Computed values

An In atom (bonded to 5 O; 3.64 Å from the defect) at an O vacancy holding one H (charge +1; as H on metal; the missing O was bonded to 3 In; nearest metals In at 1.9 Å, In at 2.1 Å, In at 2.1 Å, Zn at 3.2 Å and Zn at 3.4 Å) in InGaZnO4 (amorphous, low density, 4.75 g/cm³) was studied in LAK on r2SCAN geometries (remark: such values missed their lab check, which had only other elements; a learned potential made the glass), where its ¹¹⁵In quadrupolar coupling constant C_Q equals 379 MHz.